We ran r2SCAN+rVV10 on Cs₂CuTaSe₄ (space group P1, #1) and found that its net moment is 0.0 μB/atom. When Ge3As4O12 (space group I-43d) is calculated with DFT-r2SCAN, the net moment is 0.0 μB/atom.